DFT results

Formula & Space group & Case & Method & Result \\
\hline
BaPbSn$_{2}$O$_{6}$ & Pmm2 & - & r²SCAN+D3(BJ) & calculated widest band gap in the vicinity of the Fermi level 1.718 eV; calculated electronic gap between occupied and empty levels 1.718 eV \\
(1 1 0) ScHfCuGa surface & F$\bar{4}$3m & 4.6 Å slab & HSE06 hybrid DFT & magnetization M 0.26 μB per atom \\